* low-density amorphous InGaZnO4 (5.53 g/cm³), 24 Zn atoms, melt-quench model no. 6, without defects: r2SCAN with semicore states (remark: such values missed their lab check; a learned potential made the glass) mean abs(C_Q) of Zn-67 over all sites 23.5 MHz, average magnitude of C_Q(⁶⁷Zn) for the 20 Zn atoms bonded to 4 O 24.7 MHz, average magnitude of C_Q(⁶⁷Zn) for the 4 Zn atoms bonded to 5 O 17.6 MHz